Relaxed structures from a DFT study of the ligand transfer F* + Sn(acac)2 → acac* + SnF(acac), which hands acac to the added Zr atom (originally bonded to 6 F) on β-ZrF4(100) with one added ZrF4 unit

They can include metastable forms and reference structures, such as a clean host or a free molecule. Learned potentials proposed many of the starting structures, and made any amorphous part.

A slab (C10F132H14O4SnZr33), relaxed in r2SCAN+rVV10 with the first 54 atoms held:
194
Lattice="12.5928 0 0 3.1541 12.1914 0 0 0 32.5" pbc="T T F"
F 8.293 0.229 6.013
F 3.203 1.425 6
F 3.574 6.325 6.014
F 11.076 7.521 6
F 10.513 4.226 6.604
F 6.764 6.041 6.618
F 5.794 10.322 6.604
F 14.638 12.137 6.617
F 1.495 4.386 6.896
F 9.369 10.482 6.896
F 5.878 0.895 7.079
F 13.751 6.991 7.079
F 4.005 3.724 7.285
F 11.879 9.819 7.285
Zr 4.113 1.719 7.613
Zr 2.83 5.574 7.57
Zr 11.987 7.815 7.613
Zr 10.704 11.67 7.57
F 10.845 2.102 8.087
F 6.126 8.197 8.088
F 8.74 5.354 8.188
F 4.021 11.45 8.188
F 11.486 5.972 8.32
F 6.767 12.068 8.32
F 4.787 5.819 8.4
F 12.66 11.915 8.4
Zr 11.532 0.152 8.48
Zr 10.416 4.125 8.471
Zr 6.812 6.248 8.48
Zr 5.697 10.221 8.471
F 7.436 0.999 9.049
F 2.662 2.151 9
F 2.717 7.094 9.049
F 10.536 8.247 9.001
F 0.376 1.393 9.327
F 5.309 2.244 9.284
F 8.855 3.015 9.265
F 12.305 3.808 9.312
F 6.688 4.335 9.289
F 8.249 7.488 9.327
F 13.182 8.34 9.285
F 4.135 9.111 9.265
F 7.586 9.904 9.312
F 14.561 10.431 9.289
F 2.225 4.56 9.396
F 10.1 10.656 9.396
F 10.72 0.757 10.428
Zr 7.088 2.545 10.386
Zr 1.327 2.974 10.4
F 10.132 5.055 10.414
F 6.001 6.853 10.428
Zr 2.369 8.641 10.386
Zr 9.201 9.069 10.4
F 5.413 11.15 10.414
F 14.073 7.054 11.439
F 11.007 9.427 11.428
F 6.204 0.983 11.463
F 1.838 1.196 11.458
F 8.644 1.624 11.482
F 3.098 3.362 11.492
F 5.614 3.506 11.539
F 8.038 4.023 11.473
F 9.708 7.298 11.452
F 3.926 7.743 11.511
F 3.319 10.142 11.476
F 8.668 10.744 11.526
F 12.287 2.456 11.565
F 13.416 4.634 11.567
F 7.551 8.558 11.552
F 13.513 9.583 11.561
Zr 9.384 5.385 12.334
F 7.492 6.168 12.305
F 12.227 0.1 12.359
Zr 10.606 1.468 12.362
F 10.302 3.484 12.37
Zr 5.893 7.559 12.369
F 5.583 9.595 12.417
Zr 4.669 11.484 12.351
F 5.086 5.702 12.815
F 11.393 5.683 12.766
F 6.674 11.812 12.758
F 13.003 11.784 12.767
F 10.591 11.325 12.982
Zr 12.158 9.925 13.125
F 4.636 1.799 13.18
Zr 4.306 3.808 13.169
F 2.682 5.172 13.225
Zr 13.391 5.997 13.189
F 12.459 7.892 13.166
Zr 8.692 12.084 13.169
F 9.375 6.733 13.943
F 2.221 7.427 13.867
F 10.476 9.012 13.909
F 1.492 0.612 13.993
F 9.277 1.802 13.967
F 2.622 2.79 13.976
F 6.286 3.621 14.017
F 8.67 4.339 14.025
F 4.639 7.944 14.047
F 7.139 7.885 14.024
F 8.365 10.187 14.005
F 6.899 1.186 14.109
F 11.791 1.854 14.088
F 13.049 4.036 14.05
F 14.006 9.752 14.133
F 3.887 10.404 14.075
F 4.809 0.222 15.121
Zr 0.974 2.312 15.119
F 4.202 4.435 15.13
F 12.807 6.289 15.118
Zr 8.884 8.392 15.103
Zr 3.064 8.793 15.122
F 11.913 10.869 15.05
Zr 7.847 2.76 15.152
F 10.661 7.622 15.954
F 9.649 3.158 16.136
F 3.541 6.918 16.096
F 7.275 9.182 16.143
F 0.181 0.691 16.23
F 2.614 1.421 16.235
F 1.927 3.82 16.211
F 14.032 8.2 16.229
F 9.706 9.995 16.199
F 8.29 0.986 16.278
F 6.066 2.329 16.262
F 7.492 4.348 16.448
F 8.267 6.89 16.403
F 15.052 10.409 16.425
F 12.184 3.089 16.508
F 4.644 9.171 16.485
Zr 4.52 1.192 17.03
Zr 3.351 5.106 17.048
Zr 11.178 11.206 16.975
F 12.131 9.401 17.083
F 5.416 5.459 17.179
Zr 12.377 7.264 17.19
F 6.851 11.472 17.246
F 6.258 0.053 17.335
F 14.065 5.916 17.341
F 11.492 5.414 17.369
F 4.026 3.167 17.479
F 13.106 11.759 17.63
Zr 6.147 9.672 17.889
Zr 15.177 11.816 17.877
Zr 10.727 3.49 17.976
Zr 7.321 5.807 17.992
F 6.184 7.602 18.01
F 4.508 11.199 18.024
F 9.191 4.865 18.249
F 11.774 1.528 18.464
F 10.704 7.723 18.467
F 8.083 9.479 18.543
F 9.343 2.263 18.598
F 10.567 10.526 18.723
F 13.207 7.713 18.843
F 4.408 1.089 18.917
F 3.458 5.344 18.917
F 8.299 7.066 19.255
F 6.732 4.689 19.406
F 11.598 3.93 19.607
F 14.982 11.062 19.596
F 5.64 9.576 19.705
Zr 9.621 8.765 19.986
Sn 7.597 1.384 20.496
O 11.446 9.231 20.749
O 12.107 11.932 20.77
F 8.8 10.211 20.925
O 8.904 2.907 21.229
H 13.073 7.15 21.189
H 11.046 1.123 21.338
F 9.461 7.563 21.471
C 12.429 9.122 21.561
C 13.024 11.551 21.573
H 10.93 4.263 21.993
H 9.59 5.388 21.995
C 12.747 7.746 22.045
C 13.19 10.215 21.969
C 10.816 0.39 22.112
C 9.048 3.384 22.408
H 11.833 7.287 22.429
C 10.007 4.521 22.514
H 14.887 12.133 22.487
O 7.111 1.163 22.569
H 14.024 10.005 22.623
H 13.522 7.741 22.807
H 10.328 0.926 22.933
C 8.385 2.915 23.549
H 10.212 4.795 23.547
C 7.481 1.851 23.582
H 8.601 3.413 24.484
H 5.782 1.47 24.791
C 6.869 1.428 24.881
H 7.127 0.384 25.07
H 7.194 2.044 25.716

A slab (C10F132H14O4SnZr33), relaxed in r2SCAN+rVV10 with the first 54 atoms held:
194
Lattice="12.5928 0 0 3.1541 12.1914 0 0 0 32.5" pbc="T T F"
F 8.293 0.229 6.013
F 3.203 1.425 6
F 3.574 6.325 6.014
F 11.076 7.521 6
F 10.513 4.226 6.604
F 6.764 6.041 6.618
F 5.794 10.322 6.604
F 14.638 12.137 6.617
F 1.495 4.386 6.896
F 9.369 10.482 6.896
F 5.878 0.895 7.079
F 13.751 6.991 7.079
F 4.005 3.724 7.285
F 11.879 9.819 7.285
Zr 4.113 1.719 7.613
Zr 2.83 5.574 7.57
Zr 11.987 7.815 7.613
Zr 10.704 11.67 7.57
F 10.845 2.102 8.087
F 6.126 8.197 8.088
F 8.74 5.354 8.188
F 4.021 11.45 8.188
F 11.486 5.972 8.32
F 6.767 12.068 8.32
F 4.787 5.819 8.4
F 12.66 11.915 8.4
Zr 11.532 0.152 8.48
Zr 10.416 4.125 8.471
Zr 6.812 6.248 8.48
Zr 5.697 10.221 8.471
F 7.436 0.999 9.049
F 2.662 2.151 9
F 2.717 7.094 9.049
F 10.536 8.247 9.001
F 0.376 1.393 9.327
F 5.309 2.244 9.284
F 8.855 3.015 9.265
F 12.305 3.808 9.312
F 6.688 4.335 9.289
F 8.249 7.488 9.327
F 13.182 8.34 9.285
F 4.135 9.111 9.265
F 7.586 9.904 9.312
F 14.561 10.431 9.289
F 2.225 4.56 9.396
F 10.1 10.656 9.396
F 10.72 0.757 10.428
Zr 7.088 2.545 10.386
Zr 1.327 2.974 10.4
F 10.132 5.055 10.414
F 6.001 6.853 10.428
Zr 2.369 8.641 10.386
Zr 9.201 9.069 10.4
F 5.413 11.15 10.414
F 14.075 7.053 11.44
F 9.71 7.298 11.447
F 11 9.432 11.441
F 6.191 0.984 11.461
F 1.839 1.194 11.458
F 8.64 1.624 11.482
F 3.104 3.359 11.483
F 5.615 3.496 11.546
F 8.037 4.025 11.471
F 3.926 7.742 11.511
F 3.319 10.141 11.476
F 8.668 10.75 11.521
F 12.287 2.455 11.565
F 13.416 4.629 11.571
F 7.552 8.559 11.554
F 13.512 9.585 11.56
Zr 9.384 5.388 12.332
F 7.493 6.17 12.303
F 12.226 0.097 12.356
Zr 10.609 1.468 12.36
F 10.302 3.485 12.369
Zr 5.891 7.558 12.37
F 5.583 9.594 12.416
Zr 4.669 11.483 12.351
F 5.086 5.701 12.811
F 11.394 5.685 12.762
F 6.674 11.81 12.771
F 12.999 11.786 12.764
F 10.588 11.32 13.004
Zr 12.165 9.928 13.134
F 4.625 1.795 13.213
Zr 4.299 3.807 13.166
F 2.684 5.18 13.208
Zr 13.39 5.999 13.192
F 12.462 7.895 13.157
Zr 8.693 12.083 13.166
F 9.381 6.744 13.936
F 2.218 7.425 13.879
F 10.497 9.012 13.935
F 1.491 0.608 13.992
F 9.29 1.798 13.963
F 2.598 2.803 13.953
F 6.272 3.64 14.024
F 8.664 4.341 14.019
F 4.634 7.943 14.049
F 7.13 7.882 14.027
F 8.361 10.164 13.977
F 6.911 1.218 14.051
F 11.801 1.848 14.086
F 13.049 4.053 14.07
F 14.013 9.758 14.131
F 3.889 10.404 14.076
F 4.894 0.182 15.147
Zr 0.976 2.305 15.124
Zr 7.842 2.751 15.13
F 4.175 4.435 15.124
F 12.784 6.311 15.118
Zr 8.881 8.405 15.092
Zr 3.067 8.798 15.131
F 11.922 10.868 15.072
F 10.622 7.637 15.996
F 9.636 3.146 16.112
F 3.537 6.929 16.11
F 7.285 9.193 16.149
F 2.669 1.42 16.188
F 6.07 2.31 16.242
F 1.926 3.792 16.24
F 14.024 8.214 16.221
F 9.691 10.035 16.19
F 0.23 0.689 16.262
F 8.267 0.964 16.251
F 7.478 4.329 16.438
F 8.236 6.881 16.355
F 15.052 10.42 16.432
F 12.166 3.078 16.484
F 4.651 9.188 16.487
Zr 4.537 1.189 17.047
Zr 3.35 5.103 17.044
Zr 11.168 11.201 16.996
F 5.415 5.466 17.131
F 12.108 9.396 17.092
Zr 12.383 7.258 17.189
F 6.841 11.482 17.249
F 14.064 5.906 17.326
F 6.282 0.071 17.438
F 11.491 5.411 17.355
F 4.051 3.17 17.476
F 13.088 11.758 17.639
Zr 7.313 5.812 17.934
Zr 6.155 9.677 17.901
Zr 15.17 11.808 17.903
Zr 10.701 3.483 17.951
F 6.195 7.607 17.982
F 4.499 11.186 18.075
F 9.172 4.893 18.215
F 11.731 1.525 18.442
F 10.752 7.68 18.515
F 8.106 9.526 18.545
F 9.303 2.339 18.61
F 13.251 7.735 18.81
F 10.556 10.466 18.766
F 4.382 1.1 18.93
F 3.476 5.346 18.91
F 8.314 7.078 19.204
F 6.647 4.844 19.434
F 11.59 3.924 19.578
F 14.908 11.06 19.608
F 5.646 9.535 19.708
Zr 9.632 8.741 19.986
H 11.905 5.901 20.614
F 11.172 9.347 20.929
H 9.152 1.601 21.134
F 8.392 9.63 21.129
H 12.407 7.48 21.194
H 10.267 2.981 21.303
O 9.728 7.161 21.397
C 12.016 6.513 21.511
O 8.483 4.622 21.649
C 9.422 2.462 21.746
C 8.255 3.389 21.899
Sn 7.188 6.314 21.9
C 10.677 6.675 22.14
H 12.725 6.033 22.18
C 7.031 2.856 22.318
H 3.879 3.122 22.348
H 6.969 1.778 22.39
H 9.709 2.082 22.731
C 5.908 3.59 22.691
O 5.846 4.869 22.742
H 4.774 1.801 23.125
C 4.65 2.881 23.083
C 10.498 6.315 23.469
O 8.137 6.479 23.833
H 4.302 3.257 24.046
H 11.398 6.017 23.988
C 9.327 6.332 24.248
C 9.453 6.137 25.731
H 8.882 5.253 26.023
H 10.484 6.035 26.059
H 8.992 6.989 26.233

A slab (C10F132H14O4SnZr33), relaxed in r2SCAN+rVV10 with the first 54 atoms held:
194
Lattice="12.5928 0 0 3.1541 12.1914 0 0 0 32.5" pbc="T T F"
F 8.293 0.229 6.013
F 3.203 1.425 6
F 3.574 6.325 6.014
F 11.076 7.521 6
F 10.513 4.226 6.604
F 6.764 6.041 6.618
F 5.794 10.322 6.604
F 14.638 12.137 6.617
F 1.495 4.386 6.896
F 9.369 10.482 6.896
F 5.878 0.895 7.079
F 13.751 6.991 7.079
F 4.005 3.724 7.285
F 11.879 9.819 7.285
Zr 4.113 1.719 7.613
Zr 2.83 5.574 7.57
Zr 11.987 7.815 7.613
Zr 10.704 11.67 7.57
F 10.845 2.102 8.087
F 6.126 8.197 8.088
F 8.74 5.354 8.188
F 4.021 11.45 8.188
F 11.486 5.972 8.32
F 6.767 12.068 8.32
F 4.787 5.819 8.4
F 12.66 11.915 8.4
Zr 11.532 0.152 8.48
Zr 10.416 4.125 8.471
Zr 6.812 6.248 8.48
Zr 5.697 10.221 8.471
F 7.436 0.999 9.049
F 2.662 2.151 9
F 2.717 7.094 9.049
F 10.536 8.247 9.001
F 0.376 1.393 9.327
F 5.309 2.244 9.284
F 8.855 3.015 9.265
F 12.305 3.808 9.312
F 6.688 4.335 9.289
F 8.249 7.488 9.327
F 13.182 8.34 9.285
F 4.135 9.111 9.265
F 7.586 9.904 9.312
F 14.561 10.431 9.289
F 2.225 4.56 9.396
F 10.1 10.656 9.396
F 10.72 0.757 10.428
Zr 7.088 2.545 10.386
Zr 1.327 2.974 10.4
F 10.132 5.055 10.414
F 6.001 6.853 10.428
Zr 2.369 8.641 10.386
Zr 9.201 9.069 10.4
F 5.413 11.15 10.414
F 14.064 7.057 11.439
F 11.011 9.428 11.427
F 6.203 0.981 11.46
F 1.838 1.195 11.456
F 8.645 1.629 11.481
F 3.095 3.359 11.495
F 5.614 3.503 11.542
F 8.038 4.027 11.469
F 9.708 7.298 11.45
F 3.924 7.739 11.51
F 3.318 10.139 11.479
F 8.668 10.742 11.528
F 12.288 2.457 11.567
F 13.412 4.637 11.561
F 7.552 8.557 11.555
F 13.51 9.579 11.56
Zr 9.383 5.386 12.332
F 7.49 6.169 12.307
Zr 4.67 11.485 12.35
F 12.228 0.098 12.356
Zr 10.608 1.469 12.363
F 10.305 3.488 12.376
Zr 5.892 7.557 12.369
F 5.581 9.592 12.413
F 5.083 5.702 12.81
F 11.394 5.691 12.765
F 6.673 11.81 12.76
F 12.999 11.787 12.758
F 10.59 11.329 12.984
Zr 12.161 9.929 13.127
F 4.632 1.795 13.174
Zr 4.303 3.806 13.171
F 2.681 5.168 13.214
Zr 13.394 5.993 13.185
F 12.466 7.898 13.2
Zr 8.691 12.086 13.167
F 9.368 6.732 13.94
F 2.231 7.424 13.859
F 10.46 9.02 13.884
F 1.494 0.617 13.991
F 9.276 1.802 13.961
F 2.635 2.792 14
F 6.271 3.625 14.026
F 13.055 4.016 14.037
F 8.655 4.338 14.017
F 7.136 7.888 14.031
F 8.353 10.191 14.006
F 6.898 1.198 14.092
F 11.789 1.836 14.096
F 4.641 7.943 14.051
F 14.028 9.777 14.113
F 3.901 10.411 14.081
F 4.826 0.222 15.129
Zr 0.97 2.3 15.133
Zr 7.846 2.756 15.146
F 4.194 4.468 15.126
F 12.812 6.248 15.12
Zr 8.887 8.402 15.09
Zr 3.066 8.802 15.118
F 11.909 10.866 15.052
F 10.685 7.624 15.906
F 9.641 3.166 16.116
F 3.532 6.947 16.122
F 13.989 8.207 16.146
F 2.622 1.424 16.242
F 1.919 3.823 16.22
F 7.288 9.191 16.162
F 9.701 10 16.199
F 0.202 0.664 16.255
F 8.286 0.974 16.26
F 6.072 2.327 16.262
F 7.485 4.354 16.444
F 8.294 6.911 16.411
F 12.175 3.065 16.503
F 4.664 9.189 16.481
F 15.054 10.384 16.458
Zr 4.526 1.198 17.039
Zr 3.349 5.112 17.039
Zr 11.171 11.206 16.988
Zr 12.384 7.252 17.15
F 12.096 9.405 17.07
F 5.418 5.462 17.173
F 14.07 5.925 17.345
F 6.835 11.483 17.259
F 6.262 0.059 17.362
F 11.524 5.391 17.394
F 4.033 3.178 17.47
F 13.097 11.751 17.634
Zr 6.155 9.676 17.899
Zr 15.168 11.796 17.913
Zr 10.702 3.465 17.977
Zr 7.325 5.812 17.968
F 6.211 7.607 17.993
F 4.498 11.167 18.093
F 9.18 4.89 18.241
F 10.716 7.659 18.404
F 11.747 1.513 18.454
F 9.296 2.307 18.578
F 8.102 9.52 18.572
F 13.29 7.849 18.722
F 10.544 10.517 18.752
F 4.416 1.102 18.921
F 3.457 5.356 18.909
F 8.325 7.09 19.257
F 6.689 4.882 19.488
F 14.909 11.057 19.629
F 11.488 3.867 19.662
F 5.657 9.504 19.719
Zr 9.665 8.71 19.935
F 11.417 9.09 20.589
H 4.357 5.548 21.107
F 8.7 9.846 21.123
Sn 12.525 6.431 21.252
H 7.101 6.483 21.367
O 9.828 7.219 21.45
H 4.92 7.193 21.53
C 4.258 6.375 21.808
O 1.947 5.919 21.894
C 2.837 6.836 21.871
H 3.413 8.889 21.864
H 7.463 8.088 22.012
C 2.577 8.213 21.967
H 13.137 10.65 22.041
C 7.569 7.019 22.197
C 9.009 6.624 22.256
C 13.952 8.745 22.401
O 12.88 8.059 22.569
C 13.843 10.196 22.74
H 14.798 10.711 22.679
H 4.548 6.01 22.797
O 11.76 5.422 22.98
H 7.043 6.751 23.109
C 9.374 5.627 23.152
C 10.639 5.091 23.466
H 8.554 5.22 23.727
H 13.418 10.301 23.739
H 11.088 3.104 24.041
C 10.708 4.014 24.51
H 9.746 3.807 24.973
H 11.434 4.303 25.271

A slab (C5F131H7O2Zr33), relaxed in r2SCAN+rVV10 with the first 54 atoms held:
178
Lattice="12.5928 0 0 3.1541 12.1914 0 0 0 32.5" pbc="T T F"
F 8.293 0.229 6.013
F 3.203 1.425 6
F 3.574 6.325 6.014
F 11.076 7.521 6
F 10.513 4.226 6.604
F 6.764 6.041 6.618
F 5.794 10.322 6.604
F 14.638 12.137 6.617
F 1.495 4.386 6.896
F 9.369 10.482 6.896
F 5.878 0.895 7.079
F 13.751 6.991 7.079
F 4.005 3.724 7.285
F 11.879 9.819 7.285
Zr 4.113 1.719 7.613
Zr 2.83 5.574 7.57
Zr 11.987 7.815 7.613
Zr 10.704 11.67 7.57
F 10.845 2.102 8.087
F 6.126 8.197 8.088
F 8.74 5.354 8.188
F 4.021 11.45 8.188
F 11.486 5.972 8.32
F 6.767 12.068 8.32
F 4.787 5.819 8.4
F 12.66 11.915 8.4
Zr 11.532 0.152 8.48
Zr 10.416 4.125 8.471
Zr 6.812 6.248 8.48
Zr 5.697 10.221 8.471
F 7.436 0.999 9.049
F 2.662 2.151 9
F 2.717 7.094 9.049
F 10.536 8.247 9.001
F 0.376 1.393 9.327
F 5.309 2.244 9.284
F 8.855 3.015 9.265
F 12.305 3.808 9.312
F 6.688 4.335 9.289
F 8.249 7.488 9.327
F 13.182 8.34 9.285
F 4.135 9.111 9.265
F 7.586 9.904 9.312
F 14.561 10.431 9.289
F 2.225 4.56 9.396
F 10.1 10.656 9.396
F 10.72 0.757 10.428
Zr 7.088 2.545 10.386
Zr 1.327 2.974 10.4
F 10.132 5.055 10.414
F 6.001 6.853 10.428
Zr 2.369 8.641 10.386
Zr 9.201 9.069 10.4
F 5.413 11.15 10.414
F 14.065 7.053 11.431
F 11.012 9.426 11.421
F 6.194 0.984 11.465
F 1.845 1.193 11.457
F 8.64 1.625 11.48
F 3.095 3.366 11.491
F 5.607 3.503 11.532
F 8.034 4.031 11.464
F 9.71 7.3 11.454
F 3.927 7.741 11.511
F 3.32 10.141 11.478
F 8.665 10.738 11.534
F 12.296 2.451 11.568
F 13.414 4.634 11.568
F 7.553 8.555 11.557
F 13.517 9.576 11.57
F 10.307 3.48 12.347
Zr 9.385 5.386 12.329
F 7.49 6.172 12.313
F 12.229 0.096 12.359
Zr 10.61 1.466 12.36
Zr 5.893 7.559 12.374
F 5.585 9.595 12.414
Zr 4.671 11.486 12.352
F 5.085 5.704 12.818
F 11.389 5.681 12.784
F 6.674 11.807 12.773
F 13.002 11.779 12.755
F 10.589 11.326 12.971
Zr 12.152 9.926 13.122
F 4.626 1.792 13.194
Zr 4.304 3.806 13.165
F 2.685 5.187 13.229
Zr 13.394 6 13.187
F 12.445 7.891 13.176
Zr 8.69 12.084 13.175
F 2.213 7.469 13.834
F 10.458 9.023 13.899
F 1.496 0.612 13.996
F 9.287 1.791 13.954
F 2.609 2.798 13.965
F 6.283 3.614 13.99
F 13.047 4.039 14.05
F 8.684 4.325 13.994
F 9.358 6.731 13.951
F 7.137 7.894 14.043
F 4.641 7.957 14.05
F 8.361 10.191 14.025
F 6.904 1.188 14.088
F 11.799 1.85 14.088
F 3.888 10.405 14.08
F 13.987 9.766 14.155
F 11.892 10.882 15.044
Zr 0.978 2.317 15.124
Zr 7.849 2.758 15.127
F 4.194 4.41 15.122
F 12.86 6.285 15.13
Zr 8.886 8.391 15.111
Zr 3.056 8.8 15.123
F 4.851 0.217 15.153
F 10.698 7.61 15.897
F 3.483 6.909 16.022
F 9.634 3.142 16.116
F 0.215 0.698 16.245
F 2.654 1.434 16.234
F 1.916 3.835 16.226
F 7.291 9.2 16.176
F 9.714 9.99 16.228
F 8.288 0.977 16.254
F 6.092 2.325 16.267
F 7.472 4.398 16.311
F 14.033 8.216 16.263
F 15.078 10.422 16.424
F 12.175 3.089 16.492
F 8.294 6.923 16.464
F 4.649 9.129 16.53
Zr 3.357 5.127 17.034
F 5.397 5.607 17.022
Zr 11.189 11.22 16.967
Zr 4.547 1.214 17.053
F 12.129 9.408 17.061
Zr 12.358 7.267 17.179
F 6.889 11.476 17.307
F 6.288 0.052 17.407
F 11.499 5.431 17.369
F 14.082 5.957 17.402
F 4.052 3.199 17.468
F 13.115 11.769 17.605
Zr 6.156 9.676 17.905
Zr 15.186 11.819 17.892
Zr 10.71 3.483 17.964
Zr 7.277 5.741 17.95
F 4.522 11.202 18.029
F 9.18 4.894 18.126
F 6.293 7.622 18.071
F 10.507 7.819 18.358
F 11.765 1.531 18.457
F 9.319 2.334 18.62
F 8.122 9.483 18.627
F 10.678 10.512 18.772
F 4.422 1.127 18.935
F 6.54 4.29 18.929
F 3.571 5.414 18.885
F 12.992 7.707 18.907
F 11.494 3.964 19.622
F 14.939 11.009 19.572
F 5.613 9.586 19.715
O 7.973 6.537 19.763
Zr 9.724 8.852 19.99
H 8 3.961 20.503
C 7.936 6.062 20.984
F 10.332 7.332 20.958
H 9.49 4.695 21.092
C 8.401 4.673 21.222
O 8.021 8.959 21.168
F 10.599 10.002 21.214
C 7.496 6.845 22.042
C 7.414 8.241 22.033
H 8.181 4.349 22.235
H 5.876 9.558 22.574
H 7.245 6.338 22.962
C 6.658 8.983 23.078
H 7.315 9.704 23.568
H 6.207 8.319 23.811
